Relaxed structures from a DFT study of interstitial S at the ⟨100⟩ edge dislocation in Mo (Im-3m)

They can include metastable forms and reference structures, such as a clean host or a free molecule. Learned potentials proposed many of the starting structures, and made any amorphous part.

The host after the guest has left (Mo588), relaxed in PBEsol with the first 384 atoms held:
588
Lattice="33.1361 0 0 0.0801 30.9729 2.2131 0 0 8.8525" pbc="T T T"
Mo 2.434 0.115 2.214
Mo 15.677 0.063 2.215
Mo 5.752 0.269 2.214
Mo 12.323 0.321 2.215
Mo 9.05 0.395 2.215
Mo 30.522 2.029 2.214
Mo 17.471 2.063 2.214
Mo 0.67 2.172 2.214
Mo 3.99 2.324 2.214
Mo 14.122 2.3 2.215
Mo 7.349 2.524 2.214
Mo 10.694 2.629 2.215
Mo 22.416 4.029 2.215
Mo 25.617 4.036 2.215
Mo 19.206 4.133 2.215
Mo 28.83 4.128 2.214
Mo 15.973 4.303 2.215
Mo 32.056 4.253 2.214
Mo 2.166 4.386 2.214
Mo 5.458 4.538 2.214
Mo 12.685 4.525 2.216
Mo 8.857 4.796 2.215
Mo 24.039 6.228 2.215
Mo 20.884 6.273 2.215
Mo 27.196 6.273 2.215
Mo 17.724 6.394 2.215
Mo 30.359 6.372 2.214
Mo 0.39 6.494 2.215
Mo 3.573 6.622 2.215
Mo 11.289 6.626 2.218
Mo 14.548 6.554 2.215
Mo 6.757 6.777 2.215
Mo 19.416 8.543 2.215
Mo 22.511 8.459 2.215
Mo 25.614 8.457 2.215
Mo 28.721 8.528 2.214
Mo 31.82 8.642 2.214
Mo 16.344 8.687 2.215
Mo 1.76 8.773 2.214
Mo 13.34 8.846 2.216
Mo 4.787 8.926 2.214
Mo 7.712 9.121 2.216
Mo 10.466 9.086 2.216
Mo 21.018 10.728 2.215
Mo 24.078 10.677 2.214
Mo 27.144 10.715 2.214
Mo 30.202 10.817 2.214
Mo 17.98 10.856 2.215
Mo 0.104 10.951 2.214
Mo 14.979 11.032 2.215
Mo 3.113 11.105 2.214
Mo 12.019 11.245 2.215
Mo 6.087 11.284 2.215
Mo 9.059 11.44 2.216
Mo 22.566 12.93 2.214
Mo 25.606 12.921 2.214
Mo 19.54 13.039 2.215
Mo 28.644 13.005 2.214
Mo 31.664 13.139 2.214
Mo 16.539 13.212 2.215
Mo 1.531 13.295 2.214
Mo 13.554 13.409 2.215
Mo 4.524 13.46 2.214
Mo 7.526 13.598 2.215
Mo 10.556 13.59 2.215
Mo 33.128 15.487 2.214
Mo 2.993 15.645 2.214
Mo 15.066 15.583 2.214
Mo 6.005 15.781 2.215
Mo 9.036 15.83 2.215
Mo 12.066 15.757 2.214
Mo 1.456 17.835 2.215
Mo 13.58 17.935 2.214
Mo 4.477 17.969 2.215
Mo 10.555 18.044 2.214
Mo 7.514 18.054 2.215
Mo 2.918 20.157 2.215
Mo 12.102 20.246 2.214
Mo 5.977 20.26 2.215
Mo 9.043 20.297 2.214
Mo 4.4 22.446 2.214
Mo 7.506 22.517 2.214
Mo 10.61 22.515 2.213
Mo 2.761 24.602 2.214
Mo 5.925 24.702 2.214
Mo 9.081 24.747 2.214
Mo 12.236 24.702 2.214
Mo 4.29 26.847 2.214
Mo 7.504 26.938 2.214
Mo 10.705 26.945 2.214
Mo 2.599 28.945 2.214
Mo 5.874 29.08 2.214
Mo 12.366 29.101 2.214
Mo 9.124 29.161 2.214
Mo 0.778 0.038 4.427
Mo 4.091 0.192 4.427
Mo 13.983 0.196 4.428
Mo 7.407 0.346 4.428
Mo 10.68 0.395 4.428
Mo 32.161 2.1 4.427
Mo 2.322 2.247 4.427
Mo 15.801 2.174 4.428
Mo 5.661 2.414 4.427
Mo 12.339 2.514 4.428
Mo 9 2.595 4.428
Mo 24.013 4.018 4.428
Mo 20.811 4.069 4.428
Mo 27.222 4.077 4.428
Mo 17.583 4.215 4.428
Mo 30.44 4.188 4.428
Mo 0.538 4.319 4.428
Mo 14.342 4.405 4.428
Mo 3.791 4.456 4.427
Mo 7.144 4.661 4.428
Mo 10.455 4.899 4.429
Mo 22.459 6.238 4.428
Mo 25.615 6.241 4.428
Mo 19.301 6.326 4.428
Mo 28.774 6.317 4.427
Mo 31.938 6.432 4.428
Mo 16.128 6.475 4.428
Mo 1.97 6.557 4.427
Mo 12.932 6.615 4.43
Mo 5.148 6.69 4.428
Mo 8.415 6.878 4.427
Mo 24.06 8.447 4.428
Mo 20.96 8.493 4.428
Mo 27.167 8.486 4.428
Mo 17.872 8.609 4.428
Mo 30.271 8.582 4.427
Mo 0.225 8.705 4.427
Mo 3.281 8.844 4.428
Mo 14.824 8.769 4.429
Mo 11.86 8.926 4.429
Mo 6.259 9.002 4.428
Mo 9.098 9.301 4.43
Mo 22.546 10.692 4.428
Mo 25.611 10.685 4.427
Mo 19.496 10.786 4.428
Mo 28.675 10.76 4.427
Mo 16.474 10.94 4.428
Mo 31.725 10.88 4.427
Mo 1.613 11.026 4.427
Mo 13.495 11.123 4.428
Mo 4.602 11.191 4.428
Mo 7.555 11.398 4.428
Mo 10.557 11.389 4.429
Mo 24.086 12.912 4.427
Mo 21.05 12.973 4.428
Mo 27.127 12.953 4.427
Mo 18.036 13.118 4.428
Mo 30.156 13.068 4.427
Mo 0.031 13.216 4.427
Mo 15.046 13.31 4.428
Mo 3.028 13.378 4.427
Mo 6.022 13.54 4.428
Mo 12.062 13.508 4.428
Mo 9.043 13.622 4.428
Mo 31.628 15.407 4.428
Mo 16.56 15.487 4.427
Mo 1.492 15.567 4.427
Mo 4.498 15.715 4.428
Mo 13.567 15.676 4.427
Mo 7.518 15.821 4.428
Mo 10.553 15.811 4.428
Mo 33.089 17.759 4.428
Mo 2.965 17.906 4.428
Mo 5.994 18.022 4.428
Mo 12.071 18.002 4.427
Mo 9.035 18.062 4.428
Mo 1.396 20.094 4.428
Mo 4.446 20.214 4.428
Mo 13.624 20.189 4.427
Mo 7.51 20.289 4.427
Mo 10.575 20.283 4.427
Mo 2.85 22.392 4.428
Mo 5.954 22.488 4.427
Mo 9.06 22.527 4.427
Mo 12.161 22.481 4.427
Mo 4.346 24.657 4.427
Mo 7.506 24.734 4.427
Mo 10.661 24.736 4.427
Mo 2.68 26.786 4.427
Mo 5.898 26.898 4.427
Mo 12.31 26.905 4.427
Mo 9.107 26.956 4.427
Mo 0.96 28.874 4.427
Mo 4.24 29.016 4.427
Mo 14.005 29.014 4.428
Mo 7.503 29.132 4.427
Mo 10.745 29.151 4.428
Mo 32.342 30.936 4.427
Mo 2.434 0.115 6.641
Mo 15.677 0.063 6.641
Mo 5.753 0.269 6.64
Mo 12.323 0.321 6.641
Mo 9.05 0.395 6.641
Mo 30.522 2.029 6.641
Mo 17.471 2.063 6.641
Mo 0.67 2.172 6.641
Mo 3.99 2.324 6.64
Mo 14.122 2.3 6.641
Mo 7.349 2.524 6.641
Mo 10.694 2.629 6.641
Mo 22.416 4.029 6.641
Mo 25.617 4.036 6.641
Mo 19.206 4.133 6.641
Mo 28.83 4.128 6.641
Mo 15.973 4.303 6.641
Mo 32.056 4.253 6.641
Mo 2.166 4.386 6.641
Mo 5.458 4.538 6.64
Mo 12.685 4.525 6.642
Mo 8.857 4.797 6.641
Mo 24.039 6.228 6.641
Mo 20.884 6.273 6.641
Mo 27.196 6.273 6.641
Mo 17.724 6.394 6.641
Mo 30.359 6.372 6.64
Mo 0.39 6.494 6.641
Mo 3.573 6.622 6.641
Mo 11.289 6.626 6.643
Mo 14.548 6.554 6.642
Mo 6.757 6.777 6.641
Mo 19.416 8.543 6.641
Mo 22.511 8.459 6.641
Mo 25.614 8.457 6.641
Mo 28.721 8.528 6.641
Mo 31.82 8.642 6.64
Mo 16.344 8.687 6.642
Mo 1.76 8.773 6.64
Mo 13.34 8.846 6.643
Mo 4.787 8.926 6.641
Mo 7.712 9.121 6.642
Mo 10.466 9.086 6.643
Mo 21.018 10.728 6.641
Mo 24.078 10.677 6.641
Mo 27.144 10.715 6.64
Mo 30.202 10.817 6.64
Mo 17.98 10.856 6.641
Mo 0.104 10.951 6.64
Mo 14.979 11.032 6.641
Mo 3.113 11.105 6.64
Mo 12.019 11.245 6.641
Mo 6.087 11.284 6.641
Mo 9.059 11.44 6.642
Mo 22.566 12.93 6.641
Mo 25.606 12.921 6.64
Mo 19.54 13.039 6.641
Mo 28.644 13.005 6.64
Mo 31.664 13.139 6.64
Mo 16.539 13.212 6.641
Mo 1.531 13.295 6.64
Mo 13.554 13.409 6.641
Mo 4.524 13.46 6.64
Mo 7.526 13.598 6.641
Mo 10.556 13.59 6.641
Mo 33.128 15.487 6.64
Mo 2.993 15.645 6.641
Mo 15.066 15.583 6.64
Mo 6.005 15.781 6.641
Mo 9.036 15.83 6.641
Mo 12.066 15.757 6.641
Mo 1.456 17.835 6.641
Mo 13.58 17.935 6.64
Mo 4.477 17.969 6.641
Mo 10.555 18.044 6.64
Mo 7.514 18.054 6.641
Mo 2.918 20.157 6.641
Mo 12.102 20.246 6.64
Mo 5.977 20.26 6.641
Mo 9.043 20.297 6.64
Mo 4.4 22.446 6.641
Mo 7.506 22.517 6.64
Mo 10.61 22.515 6.64
Mo 2.761 24.602 6.641
Mo 5.925 24.702 6.64
Mo 9.081 24.747 6.64
Mo 12.236 24.702 6.64
Mo 4.29 26.847 6.64
Mo 7.504 26.938 6.64
Mo 10.705 26.945 6.64
Mo 2.599 28.945 6.64
Mo 5.874 29.08 6.64
Mo 12.366 29.101 6.641
Mo 9.124 29.161 6.64
Mo 0.778 0.038 8.854
Mo 4.091 0.192 8.854
Mo 13.983 0.196 8.854
Mo 7.407 0.346 8.854
Mo 10.68 0.395 8.855
Mo 32.161 2.1 8.854
Mo 2.322 2.247 8.854
Mo 15.801 2.174 8.855
Mo 5.661 2.414 8.854
Mo 12.339 2.514 8.855
Mo 9 2.595 8.855
Mo 24.013 4.018 8.855
Mo 20.811 4.069 8.854
Mo 27.222 4.077 8.854
Mo 17.583 4.215 8.854
Mo 30.44 4.188 8.854
Mo 0.538 4.319 8.854
Mo 14.341 4.405 8.855
Mo 3.791 4.456 8.854
Mo 7.144 4.661 8.855
Mo 10.456 4.897 8.856
Mo 22.459 6.238 8.855
Mo 25.615 6.241 8.855
Mo 19.301 6.326 8.855
Mo 28.774 6.317 8.854
Mo 31.938 6.432 8.855
Mo 16.128 6.475 8.855
Mo 1.97 6.557 8.854
Mo 12.932 6.615 8.857
Mo 5.148 6.69 8.855
Mo 8.415 6.878 8.854
Mo 24.06 8.447 8.855
Mo 20.96 8.493 8.855
Mo 27.167 8.486 8.854
Mo 17.872 8.609 8.855
Mo 30.271 8.582 8.854
Mo 0.225 8.705 8.854
Mo 3.281 8.844 8.854
Mo 14.824 8.769 8.856
Mo 11.86 8.926 8.856
Mo 6.259 9.002 8.855
Mo 9.098 9.301 8.856
Mo 22.546 10.692 8.854
Mo 25.611 10.685 8.854
Mo 19.496 10.786 8.855
Mo 28.675 10.76 8.854
Mo 16.474 10.94 8.855
Mo 31.725 10.88 8.854
Mo 1.613 11.026 8.854
Mo 13.495 11.123 8.855
Mo 4.602 11.192 8.854
Mo 7.555 11.398 8.854
Mo 10.557 11.389 8.855
Mo 24.086 12.912 8.854
Mo 21.05 12.973 8.854
Mo 27.127 12.953 8.854
Mo 18.036 13.118 8.855
Mo 30.156 13.068 8.854
Mo 0.031 13.216 8.854
Mo 15.046 13.31 8.855
Mo 3.028 13.378 8.854
Mo 6.022 13.54 8.855
Mo 12.062 13.508 8.855
Mo 9.043 13.622 8.855
Mo 31.628 15.407 8.854
Mo 16.56 15.487 8.854
Mo 1.492 15.567 8.854
Mo 4.498 15.715 8.855
Mo 13.567 15.676 8.854
Mo 7.518 15.821 8.855
Mo 10.553 15.811 8.854
Mo 33.089 17.759 8.855
Mo 2.965 17.906 8.854
Mo 5.994 18.022 8.855
Mo 12.071 18.002 8.854
Mo 9.035 18.062 8.854
Mo 1.396 20.094 8.855
Mo 4.446 20.214 8.854
Mo 13.624 20.189 8.854
Mo 7.51 20.289 8.854
Mo 10.575 20.283 8.854
Mo 2.85 22.392 8.854
Mo 5.954 22.488 8.854
Mo 9.06 22.527 8.854
Mo 12.161 22.481 8.854
Mo 4.346 24.657 8.854
Mo 7.506 24.734 8.854
Mo 10.661 24.736 8.853
Mo 2.68 26.786 8.854
Mo 5.898 26.898 8.854
Mo 12.31 26.905 8.854
Mo 9.107 26.956 8.854
Mo 0.96 28.874 8.854
Mo 4.24 29.016 8.854
Mo 14.005 29.014 8.854
Mo 7.503 29.132 8.854
Mo 10.745 29.151 8.854
Mo 32.342 30.936 8.854
Mo 24.005 1.816 2.215
Mo 20.755 1.892 2.215
Mo 27.248 1.883 2.216
Mo 24.085 15.146 2.214
Mo 21.058 15.221 2.214
Mo 27.116 15.194 2.214
Mo 30.128 15.328 2.214
Mo 18.056 15.39 2.214
Mo 22.57 17.396 2.213
Mo 25.595 17.377 2.214
Mo 28.599 17.512 2.215
Mo 19.572 17.566 2.213
Mo 31.591 17.677 2.215
Mo 16.584 17.764 2.214
Mo 24.08 19.566 2.213
Mo 21.113 19.727 2.213
Mo 27.05 19.683 2.214
Mo 18.146 19.94 2.213
Mo 30.019 19.865 2.215
Mo 33.021 20.023 2.215
Mo 15.141 20.117 2.214
Mo 22.714 21.915 2.212
Mo 25.443 21.886 2.214
Mo 19.803 22.114 2.212
Mo 28.351 22.054 2.214
Mo 31.366 22.2 2.214
Mo 1.303 22.334 2.215
Mo 16.782 22.284 2.213
Mo 13.708 22.431 2.214
Mo 26.385 24.225 2.216
Mo 21.743 24.26 2.21
Mo 29.574 24.346 2.215
Mo 18.558 24.415 2.213
Mo 32.736 24.484 2.214
Mo 15.396 24.58 2.214
Mo 24.061 26.229 2.214
Mo 27.665 26.425 2.214
Mo 20.455 26.467 2.213
Mo 30.946 26.589 2.214
Mo 1.06 26.722 2.214
Mo 17.168 26.673 2.214
Mo 13.921 26.84 2.214
Mo 25.772 28.444 2.215
Mo 22.36 28.46 2.213
Mo 29.119 28.637 2.215
Mo 18.996 28.69 2.214
Mo 32.442 28.802 2.214
Mo 15.654 28.91 2.214
Mo 24.074 30.583 2.214
Mo 20.783 30.696 2.214
Mo 27.356 30.675 2.215
Mo 17.436 30.916 2.214
Mo 30.674 30.854 2.214
Mo 24.066 24.178 3.792
Mo 22.382 1.836 4.427
Mo 25.623 1.834 4.428
Mo 19.111 1.974 4.427
Mo 28.879 1.952 4.428
Mo 22.568 15.167 4.426
Mo 25.603 15.154 4.426
Mo 19.555 15.3 4.427
Mo 28.623 15.256 4.426
Mo 24.082 17.359 4.424
Mo 27.103 17.432 4.429
Mo 21.065 17.469 4.428
Mo 30.096 17.592 4.427
Mo 18.077 17.663 4.426
Mo 15.086 17.856 4.427
Mo 22.585 19.603 4.423
Mo 25.577 19.575 4.422
Mo 19.636 19.842 4.424
Mo 28.53 19.78 4.426
Mo 31.514 19.947 4.428
Mo 16.65 20.033 4.427
Mo 21.286 22.023 4.422
Mo 26.877 21.971 4.422
Mo 29.849 22.122 4.428
Mo 18.303 22.195 4.426
Mo 32.898 22.271 4.428
Mo 15.25 22.365 4.427
Mo 20.169 24.322 4.436
Mo 27.963 24.271 4.44
Mo 31.135 24.417 4.427
Mo 1.177 24.544 4.429
Mo 16.996 24.5 4.426
Mo 13.821 24.648 4.428
Mo 25.868 26.238 4.43
Mo 22.257 26.263 4.427
Mo 29.302 26.504 4.431
Mo 18.815 26.567 4.429
Mo 32.572 26.656 4.427
Mo 15.542 26.76 4.427
Mo 24.067 28.351 4.426
Mo 20.717 28.541 4.433
Mo 27.41 28.508 4.434
Mo 30.779 28.723 4.431
Mo 17.326 28.801 4.431
Mo 22.439 30.614 4.435
Mo 25.708 30.605 4.435
Mo 19.121 30.803 4.427
Mo 29.012 30.766 4.428
Mo 24.085 21.72 4.463
Mo 24.005 1.816 6.641
Mo 20.755 1.891 6.64
Mo 27.247 1.883 6.64
Mo 24.085 15.146 6.64
Mo 21.058 15.219 6.64
Mo 27.116 15.19 6.64
Mo 30.128 15.328 6.641
Mo 18.056 15.39 6.641
Mo 22.568 17.388 6.64
Mo 25.597 17.369 6.64
Mo 28.602 17.508 6.641
Mo 19.57 17.564 6.64
Mo 31.593 17.676 6.641
Mo 16.582 17.762 6.64
Mo 24.079 19.526 6.639
Mo 21.113 19.721 6.639
Mo 27.054 19.668 6.64
Mo 18.148 19.937 6.639
Mo 30.018 19.862 6.641
Mo 33.02 20.024 6.641
Mo 15.142 20.117 6.64
Mo 25.487 21.792 6.64
Mo 22.687 21.853 6.639
Mo 28.361 22.043 6.641
Mo 19.798 22.106 6.638
Mo 31.368 22.203 6.641
Mo 1.303 22.334 6.641
Mo 16.781 22.287 6.639
Mo 13.708 22.43 6.64
Mo 21.805 24.247 6.636
Mo 26.317 24.201 6.642
Mo 29.553 24.344 6.641
Mo 18.577 24.413 6.639
Mo 32.731 24.482 6.641
Mo 15.4 24.579 6.64
Mo 24.071 26.082 6.641
Mo 20.487 26.436 6.64
Mo 27.625 26.388 6.641
Mo 30.942 26.585 6.64
Mo 1.06 26.723 6.64
Mo 17.172 26.668 6.64
Mo 13.921 26.841 6.64
Mo 22.412 28.405 6.64
Mo 25.719 28.389 6.641
Mo 29.097 28.626 6.641
Mo 19.015 28.681 6.64
Mo 32.44 28.8 6.64
Mo 15.656 28.908 6.641
Mo 24.074 30.579 6.64
Mo 20.789 30.694 6.64
Mo 27.351 30.673 6.641
Mo 17.439 30.915 6.641
Mo 30.672 30.852 6.641
Mo 24.084 21.719 8.817
Mo 20.168 24.322 8.842
Mo 27.963 24.27 8.841
Mo 22.26 26.262 8.849
Mo 20.717 28.541 8.847
Mo 27.41 28.509 8.847
Mo 22.439 30.614 8.846
Mo 25.709 30.605 8.846
Mo 22.382 1.833 8.854
Mo 25.623 1.831 8.854
Mo 19.112 1.975 8.853
Mo 28.879 1.953 8.854
Mo 22.568 15.167 8.854
Mo 25.603 15.154 8.854
Mo 19.555 15.3 8.855
Mo 28.624 15.256 8.854
Mo 24.082 17.359 8.856
Mo 27.103 17.431 8.852
Mo 21.066 17.469 8.85
Mo 30.096 17.593 8.855
Mo 18.077 17.663 8.853
Mo 15.086 17.856 8.853
Mo 22.584 19.603 8.855
Mo 25.577 19.575 8.858
Mo 19.635 19.843 8.854
Mo 28.53 19.78 8.856
Mo 31.514 19.947 8.854
Mo 16.65 20.033 8.853
Mo 21.286 22.024 8.854
Mo 26.876 21.972 8.86
Mo 29.849 22.121 8.854
Mo 18.303 22.195 8.851
Mo 32.898 22.271 8.855
Mo 15.25 22.365 8.853
Mo 31.135 24.417 8.854
Mo 1.176 24.545 8.853
Mo 16.996 24.5 8.854
Mo 13.822 24.648 8.852
Mo 25.871 26.239 8.853
Mo 29.302 26.504 8.851
Mo 18.815 26.567 8.85
Mo 32.572 26.657 8.854
Mo 15.542 26.759 8.854
Mo 24.067 28.351 8.856
Mo 30.779 28.723 8.85
Mo 17.326 28.801 8.851
Mo 19.121 30.802 8.853
Mo 29.012 30.766 8.854
Mo 24.069 24.178 9.482

The defect in the perfect supercell (Mo252S), relaxed in PBEsol with the first 48 atoms held:
253
Lattice="21.9088 0 0 10.9544 19.9182 0 0 0 8.8525" pbc="T T T"
Mo 10.954 2.213 0
Mo 10.954 6.639 0
Mo 9.39 8.853 0
Mo 12.519 8.853 0
Mo 7.825 11.066 0
Mo 10.954 11.066 0
Mo 14.084 11.066 0
Mo 15.649 13.279 0
Mo 28.169 13.279 0
Mo 20.344 15.492 0
Mo 23.474 15.492 0
Mo 21.909 17.705 0
Mo 10.954 0 2.213
Mo 10.954 4.426 2.213
Mo 10.954 8.853 2.213
Mo 9.39 11.066 2.213
Mo 12.519 11.066 2.213
Mo 17.214 13.279 2.213
Mo 26.604 13.279 2.213
Mo 18.779 15.492 2.213
Mo 21.909 15.492 2.213
Mo 25.039 15.492 2.213
Mo 20.344 17.705 2.213
Mo 23.474 17.705 2.213
Mo 10.954 2.213 4.426
Mo 10.954 6.639 4.426
Mo 9.39 8.853 4.426
Mo 12.519 8.853 4.426
Mo 7.825 11.066 4.426
Mo 10.954 11.066 4.426
Mo 14.084 11.066 4.426
Mo 15.649 13.279 4.426
Mo 28.169 13.279 4.426
Mo 20.344 15.492 4.426
Mo 23.474 15.492 4.426
Mo 21.909 17.705 4.426
Mo 10.954 0 6.639
Mo 10.954 4.426 6.639
Mo 10.954 8.853 6.639
Mo 9.39 11.066 6.639
Mo 12.519 11.066 6.639
Mo 17.214 13.279 6.639
Mo 26.604 13.279 6.639
Mo 18.779 15.492 6.639
Mo 21.909 15.492 6.639
Mo 25.039 15.492 6.639
Mo 20.344 17.705 6.639
Mo 23.474 17.705 6.639
Mo 1.623 2.182 0.019
Mo 7.828 2.212 0
Mo 20.284 2.177 0.015
Mo 6.264 4.428 0.003
Mo 12.516 4.427 0
Mo 15.644 4.428 0.003
Mo 3.155 4.464 0.035
Mo 18.753 4.461 0.03
Mo 7.833 6.642 0.003
Mo 14.077 6.641 0.001
Mo 4.718 6.657 0.007
Mo 17.193 6.655 0.004
Mo 20.281 6.744 0.021
Mo 23.537 6.744 0.025
Mo 6.268 8.858 0.005
Mo 15.64 8.859 0.004
Mo 18.759 8.888 0.015
Mo 21.908 8.896 0.031
Mo 25.059 8.89 0.015
Mo 17.21 11.077 0.006
Mo 20.34 11.087 0.01
Mo 23.478 11.086 0.01
Mo 26.607 11.076 0.008
Mo 18.778 13.285 0.004
Mo 21.909 13.289 0.006
Mo 25.04 13.286 0.004
Mo 18.785 17.704 -0.001
Mo 25.033 17.703 -0.001
Mo 21.911 4.831 0.403
Mo 3.172 2.2 2.207
Mo 6.274 2.21 2.211
Mo 9.394 2.214 2.212
Mo 12.515 2.213 2.212
Mo 15.635 2.211 2.211
Mo 18.736 2.203 2.204
Mo 21.909 2.216 2.216
Mo 4.725 4.431 2.215
Mo 7.835 4.429 2.213
Mo 14.074 4.427 2.213
Mo 17.186 4.43 2.215
Mo 6.269 6.646 2.22
Mo 9.391 6.639 2.214
Mo 12.515 6.64 2.214
Mo 15.639 6.645 2.219
Mo 18.759 6.672 2.242
Mo 25.059 6.674 2.245
Mo 7.831 8.856 2.215
Mo 14.078 8.855 2.214
Mo 17.202 8.865 2.222
Mo 20.333 8.891 2.241
Mo 23.484 8.891 2.243
Mo 26.616 8.867 2.224
Mo 6.264 11.069 2.217
Mo 15.646 11.068 2.218
Mo 18.773 11.082 2.223
Mo 21.909 11.088 2.231
Mo 25.045 11.084 2.225
Mo 7.823 13.272 2.208
Mo 10.954 13.269 2.206
Mo 14.086 13.272 2.208
Mo 20.343 13.288 2.219
Mo 23.474 13.288 2.218
Mo 9.387 15.473 2.201
Mo 12.522 15.473 2.202
Mo 15.653 15.484 2.21
Mo 28.165 15.485 2.209
Mo 10.954 17.672 2.171
Mo 14.093 17.686 2.195
Mo 17.221 17.7 2.207
Mo 26.597 17.699 2.206
Mo 29.725 17.685 2.194
Mo 12.527 19.898 2.171
Mo 15.663 19.909 2.202
Mo 18.785 19.916 2.212
Mo 25.031 19.916 2.212
Mo 28.153 19.908 2.199
Mo 31.29 19.897 2.169
Mo 20.273 4.449 2.298
Mo 23.547 4.452 2.299
Mo 21.911 6.741 2.33
Mo 1.635 2.191 4.342
Mo 20.27 2.188 4.34
Mo 10.953 19.818 4.309
Mo 9.394 -0.001 4.425
Mo 12.517 0 4.425
Mo 4.723 2.21 4.424
Mo 7.834 2.212 4.426
Mo 14.073 2.211 4.426
Mo 17.183 2.208 4.424
Mo 3.173 4.437 4.435
Mo 6.274 4.429 4.428
Mo 9.393 4.426 4.427
Mo 12.514 4.426 4.428
Mo 15.634 4.43 4.428
Mo 18.737 4.44 4.433
Mo 21.909 4.424 4.423
Mo 7.832 6.642 4.428
Mo 14.077 6.642 4.427
Mo 17.2 6.649 4.437
Mo 4.71 6.65 4.44
Mo 6.267 8.859 4.433
Mo 15.642 8.858 4.432
Mo 18.77 8.872 4.444
Mo 25.047 8.873 4.445
Mo 17.21 11.073 4.429
Mo 20.341 11.085 4.437
Mo 23.476 11.085 4.438
Mo 26.608 11.073 4.43
Mo 9.389 13.27 4.421
Mo 12.52 13.27 4.42
Mo 18.777 13.286 4.431
Mo 21.909 13.289 4.433
Mo 25.041 13.286 4.431
Mo 10.954 15.47 4.409
Mo 14.09 15.476 4.416
Mo 17.217 15.49 4.421
Mo 26.599 15.489 4.422
Mo 29.727 15.474 4.414
Mo 12.53 17.668 4.398
Mo 15.661 17.693 4.417
Mo 18.785 17.703 4.425
Mo 25.033 17.702 4.424
Mo 28.156 17.691 4.415
Mo 31.288 17.667 4.396
Mo 14.104 19.886 4.397
Mo 17.223 19.913 4.42
Mo 26.595 19.912 4.419
Mo 29.713 19.884 4.394
Mo 20.336 6.66 4.468
Mo 23.482 6.661 4.47
Mo 21.909 8.886 4.468
Mo 21.905 1.809 6.237
Mo 7.831 -0.001 6.638
Mo 3.155 2.179 6.609
Mo 6.264 2.212 6.636
Mo 9.392 2.212 6.639
Mo 12.517 2.214 6.64
Mo 15.645 2.212 6.637
Mo 18.753 2.176 6.604
Mo 4.7 4.429 6.649
Mo 7.828 4.427 6.641
Mo 14.081 4.427 6.639
Mo 17.209 4.428 6.646
Mo 20.286 4.458 6.62
Mo 23.534 4.463 6.624
Mo 6.271 6.645 6.645
Mo 9.393 6.64 6.64
Mo 12.514 6.639 6.641
Mo 15.638 6.645 6.644
Mo 18.751 6.671 6.649
Mo 7.83 8.855 6.64
Mo 14.078 8.854 6.64
Mo 17.202 8.869 6.647
Mo 26.616 8.87 6.649
Mo 6.262 11.068 6.642
Mo 15.646 11.068 6.642
Mo 18.774 11.079 6.647
Mo 25.042 11.08 6.647
Mo 7.824 13.272 6.636
Mo 10.954 13.27 6.633
Mo 14.085 13.273 6.636
Mo 20.343 13.289 6.644
Mo 23.474 13.288 6.644
Mo 9.386 15.472 6.629
Mo 12.523 15.471 6.629
Mo 15.653 15.481 6.633
Mo 28.165 15.482 6.631
Mo 10.956 17.662 6.608
Mo 14.104 17.67 6.625
Mo 17.223 17.699 6.635
Mo 26.595 17.7 6.633
Mo 29.713 17.669 6.624
Mo 12.582 19.814 6.619
Mo 31.234 19.813 6.614
Mo 15.67 19.903 6.635
Mo 25.03 19.916 6.636
Mo 28.145 19.901 6.632
Mo 21.908 6.692 6.683
Mo 25.067 6.672 6.652
Mo 20.335 8.885 6.651
Mo 23.482 8.883 6.653
Mo 21.909 11.085 6.656
S 21.909 3.32 7.746
Mo 4.699 2.212 8.846
Mo 17.208 2.211 8.842
Mo 9.389 13.27 8.848
Mo 12.52 13.27 8.848
Mo 10.954 15.473 8.836
Mo 14.089 15.479 8.845
Mo 17.218 15.49 8.85
Mo 26.602 15.49 8.849
Mo 29.73 15.478 8.844
Mo 12.528 17.674 8.841
Mo 15.661 17.689 8.845
Mo 28.157 17.688 8.843
Mo 31.29 17.675 8.839
Mo 10.955 19.866 8.809
Mo 14.112 19.887 8.842
Mo 17.225 19.913 8.848
Mo 26.592 19.913 8.846
Mo 29.705 19.887 8.84
Mo 9.394 0 8.851
Mo 12.516 0 8.851
Mo 14.081 2.213 8.851
Mo 9.391 4.425 8.852
